Computed values

RPBE//r2SCAN+rVV10 predicts that the reaction SiH3(NiPr2) → SiH3* + NiPr2* (dissociative adsorption) on bare β-Si3N4(0001) (periodic cell with a 1.50 nm² cross section) (remark: not checked against measurements) has a reaction energy (from the separated reactants to the product, at the best site found) of -1.49 eV.

r2SCAN+rVV10 gives the reaction CH3* + H* → CH4(g) (recombinative desorption) at the two atoms of one dimer (Ge-CH3 and Ge-H) on otherwise chlorine-covered, 2×1-reconstructed (001) surface of silicon (periodic cell with a 2.36 nm² cross section) (remark: not checked against measurements) a reaction energy (to the separated products) of 1.28 eV, a reaction energy (to the adsorbed products, before desorption) of 1.05 eV and a desorption energy of the gaseous product of 0.23 eV.

r2SCAN+rVV10 gives the reaction Mo(cht)(CO)3 → Mo(cht)(CO)2* + CO* (Mo(cht)(CO)3 = tricarbonyl(cycloheptatriene)molybdenum) at a full inhibitor layer of bis(dimethylamino)dimethylsilane (bound by SiMe2(NMe2)2 → SiC6H17N2* + ½ H2; 2.0 per nm²) on bare Mo(110) (1.54 nm² cell) (remark: not checked against measurements; the inhibitors move aside, over an unknown barrier) a reaction energy (from the separated reactants to the adsorbed products) of -3.32 eV.

r2SCAN+rVV10 predicts that the reaction C2H5O* + H2 → EtOH + H* at a full inhibitor layer of ethanol (bound by EtOH → C2H5O* + ½ H2; 6.7 per nm²) on bare W(110) slab (lateral cell area: 1.48 nm²) (remark: this method missed its lab check on layers' densities and losses) has a reaction energy (from the separated reactants to the adsorbed products) of 0.06 eV, a reaction energy (from the separated reactants to the separated products) of 0.49 eV, a reaction energy (from the separated reactants to the separated products, with the surface annealed) of 0.35 eV and a desorption energy of the gaseous product of 0.43 eV.

rev-vdW-DF2 predicts that Ta(CH₃)(ads) → Ta(CH₂)(ads) + H(ads) on Si-terminated TaSi₂(10-12) (remark: this method puts whole depositions too far uphill) has a reaction energy (each species adsorbed separately) of 0.27 eV.

optB88-vdW//r2SCAN+rVV10 gives the reaction HfCp2Cl2 → Hf(C5H5)2Cl* + Cl* (HfCp2Cl2 = dichlorobis(cyclopentadienyl)hafnium) at a full inhibitor layer of acetylacetone (enol) (bound by Hacac → C5H7O2* + ½ H2; 2.5 per nm²) on bare Ru(0001) slab (lateral cell area: 1.57 nm²) (remark: not checked against measurements; other bonds change too; the inhibitors move aside, over an unknown barrier) a reaction energy (from the separated reactants to the adsorbed products) of -0.82 eV.

r2SCAN+rVV10 predicts that the reaction MoCp2H2 → MoH(C5H5)2* + H* (MoCp2H2 = bis(cyclopentadienyl)dihydridomolybdenum) on Cu2O(100) with 5.6 bridging OH per nm² (a model of copper's native oxide) (1.43 nm² cell) (remark: not checked against measurements) has a reaction energy (from the separated reactants to the adsorbed products, with the surface annealed) of -0.92 eV.

r2SCAN+rVV10//rev-vdW-DF2 predicts that CCHCHCHC* dissociation into CHCHCHC* and C* on Rh(111) with 6.0 preadsorbed O atoms per nm² (simulation cell of 1.01 nm² in the surface plane) (remark: not checked against measurements; the slab's lower magnetic state isn't used) has a reaction energy (each species adsorbed separately) of 0.84 eV.

optB88-vdW//r2SCAN+rVV10 gives the reaction Si-H* + SiMe3(NMe2) → Si-NMe2* + SiHMe3 (SiMe3(NMe2) = (dimethylamino)trimethylsilane) on NH₂/H-terminated Si(100)-(2×1) (one of each per dimer, all NH₂ on the same side of the dimer row) (lateral cell area: 1.18 nm²) (remark: not checked against measurements) a reaction energy (from the separated reactants to the adsorbed products) of -0.41 eV, a reaction energy (from the separated reactants to the separated products) of -0.02 eV and a desorption energy of the gaseous product of 0.39 eV.

optB88-vdW//rev-vdW-DF2 predicts that the step in which adsorbed CCCHO and adsorbed O react to give adsorbed CCCO and adsorbed OH on Cu(111) (remark: not checked against measurements) has a reaction energy (each species adsorbed separately) of -0.29 eV.

r2SCAN+rVV10 gives the reaction O-H* + hexyne → O-(hexyne·H)* (hexyne = 3-hexyne) on amorphous Ta2O5 with 4.7 OH per nm² (1.27 nm² cell) (remark: not checked against measurements; one patch of a glass that a learned potential made; the slab has a lower form) a reaction energy (from the separated reactants to the adsorbed products, with the surface annealed) of -1.79 eV.

rev-vdW-DF2//r2SCAN+rVV10 predicts that the reaction C4H7O2* + H* → C3H8 + CO2* at a full inhibitor layer of butanoic acid (bound by nPrCOOH + OH* → C4H7O2* + H2O; 5.0 per nm²) on a-HfO₂ slab with 6.7 surface OH per nm² (lateral cell area: 1.19 nm²) (remark: r2SCAN+rVV10 missed its lab check on layers' densities and losses; a product that is written as adsorbed lies loose; one patch of a glass that a learned potential made; other bonds change too) has a reaction energy (to the adsorbed products) of 1.19 eV, a reaction energy (to the separated products) of 1.59 eV and a desorption energy of the gaseous product of 0.40 eV.

r2SCAN+rVV10 gives the reaction CF3C2H4SH → C3H4F3S* + H* (by S-H scission, opening one of the surface's Si-O bonds) on a-SiO₂ slab with 4.1 surface OH per nm² (lateral cell area: 1.45 nm²) (remark: not checked against measurements; one patch of a glass that a learned potential made; the slab has a lower form) a reaction energy (from the separated reactants to the adsorbed products) of -0.50 eV.

rev-vdW-DF2 predicts that CNH* → CN* + H* on N/Ti-terminated TiN(100) (remark: not checked against measurements) has a reaction energy (each species adsorbed separately) of -0.20 eV.

optB88-vdW//rev-vdW-DF2 gives the reaction Al(CH3CH(CH2)CH3)(Cp)* → Al(Cp)* + CH3CH(CH2)CH3* on Al-terminated Al3Ta(110) (remark: this method puts whole depositions too far uphill) a reaction energy (each species adsorbed separately) of 0.15 eV.

r2SCAN+rVV10//rev-vdW-DF2 predicts that the reaction SiCl2I* → SiClI* + Cl* on Si-terminated ZrSi2(021) (axes c < a < b) (remark: not checked against measurements) has a reaction energy (each species adsorbed separately) of -0.80 eV.

ωB97M-V//r2SCAN+rVV10 predicts that the ligand transfer F* + AlCl3 → Cl* + AlFCl2, which hands Cl to a top Al atom (originally bonded to 5 F) on 5-fold site of α-AlF₃(01-12) (lateral cell area of 1.92 nm²) (remark: not checked against measurements; the ligand ends on another atom) has a reaction energy (from the separated reactants to the separated products) of 0.08 eV.

r2SCAN+rVV10//rev-vdW-DF2 gives the reaction SiH2I2* → SiHI2* + H* on Si-terminated Mo3Si(110) (remark: not checked against measurements) a reaction energy (each species adsorbed separately) of -0.08 eV.

optB88-vdW//rev-vdW-DF2 gives the dissociation of adsorbed CCHCHCHCC into adsorbed CHCHCHC and C2 on the Al-terminated Al₃Ti(110) surface (remark: not checked against measurements) a reaction energy (each species adsorbed separately) of -0.13 eV.

r2SCAN+rVV10//rev-vdW-DF2 predicts that the reaction CN* → C* + N* on Al-terminated γ-TiAl(110) (remark: not checked against measurements; the slab's lower magnetic state isn't used) has a reaction energy (each species adsorbed separately) of -1.60 eV.

PBE0-D3(BJ) on r2SCAN+rVV10 geometries predicts that the reaction Al-O + H2O → Al-OH + H-O of one molecule with one Al-O bond in a-MgAl₂O₄ (single typical site: bond length 1.78 Å, Al under attack with 4 O neighbors, departing O with 3 Al neighbors and angles to the bond of 112° and 117°) (remark: the same calculation in r2SCAN+rVV10 missed its lab check on reaction energies; a learned potential made the glass; other bonds change too; the search is unsure in glasses with a metal; the attacked bond doesn't fully break) has a reaction energy (from the free gas and the empty glass, negative if favourable) of 0.77 eV.

r2SCAN+rVV10//rev-vdW-DF2 predicts that the elementary step Ni(PF₃)₃* → Ni(PF₃)₂* + PF₃* on NiSi(111) with mixed Ni/Si termination (remark: this method puts whole depositions too far uphill) has a reaction energy (each species adsorbed separately) of -0.86 eV.

rev-vdW-DF2 predicts that the reaction CHNH2* → CNH2* + H* on Si-terminated hexagonal MoSi2(10-11) (remark: not checked against measurements) has a reaction energy (each species adsorbed separately) of 0.06 eV.

optB88-vdW//rev-vdW-DF2 predicts that the elementary step CH₃N(C)CH₂CHNC* → CH₃N(C)CH₂CH* + CN* on CoAl(110) with mixed Al/Co termination (remark: not checked against measurements; the program warned about an electronic state) has a reaction energy (each species adsorbed separately) of -0.13 eV.